{"compound": "Cs2VCl5Br", "space_group": "I4mm", "method": "r2SCAN", "calculated band gap [eV]": 0.0}
{"compound": "SrTiO3", "space_group": "Imma", "method": "mBJ", "calculated band gap [eV]": 2.9, "expt.": "SrTiO3 (cubic perovskite, Pm-3m): band gap = 3.3 eV (indirect, approximate)"}
{"compound": "MnFe2Si", "space_group": "Fm-3m", "system": "+2% biaxial strain in the (001) plane, other dimensions held", "method": "HSE06", "calculated band gap [eV]": 0.0}
{"compound": "MgZnBiSbN4", "space_group": "Pc", "method": "LDA", "calculated band gap [eV]": 0.9}
{"compound": "TaPt6Ge", "space_group": "P4/mmm", "method": "HSE06", "calculated band gap [eV]": 0.0}
{"compound": "FrKGaAgCl6", "space_group": "F-43m", "system": "on the lattice of FrKScAgCl6", "method": "HSE06", "calculated band gap [eV]": 2.6}
{"compound": "intermetallic Ti8Mn3Ag", "space_group": "P4/mmm", "method": "WC", "calculated band gap [eV]": 0.0}
{"compound": "NbMo5", "space_group": "Cmmm", "method": "r2SCAN", "calculated band gap [eV]": 0.0}
{"compound": "GaSiP", "space_group": "R3m", "method": "HSEsol", "calculated band gap [eV]": 1.6}
{"compound": "CrO", "space_group": "P42/mmc", "system": "-2.4% biaxial strain in the (001) plane", "method": "PBEsol+DMFT", "calculated band gap [eV]": 0.8}
{"compound": "GaScB2N4", "space_group": "I-4m2", "method": "HSE06", "calculated band gap [eV]": 1.9}
{"compound": "carbon diselenide (CSe2)", "space_group": "P42/mnm", "method": "HSE06+D3", "calculated band gap [eV]": 3.2}